DFT results

When Zr5MoRh4 [#123] is calculated with r²SCAN, the colour CIELAB (L*) is 76, the colour CIELAB (a*) is 2, the colour CIELAB (b*) is 4 and the colour CIELAB (C*) is 5.
We ran r²SCAN on Pd8In2Te [#123] and found that its colour CIELAB (L*) is 85, its colour CIELAB (a*) is 1, its colour CIELAB (b*) is 6 and its colour CIELAB (C*) is 6.
When VRh6Zn [#123] is calculated with r²SCAN, the colour CIELAB (L*) is 90, the colour CIELAB (a*) is 0.00, the colour CIELAB (b*) is 1 and the colour CIELAB (C*) is 1.
We ran r²SCAN on La2Ru2Si2C [#12] and found that its colour CIELAB (L*) is 73, its colour CIELAB (a*) is -2, its colour CIELAB (b*) is 2 and its colour CIELAB (C*) is 2.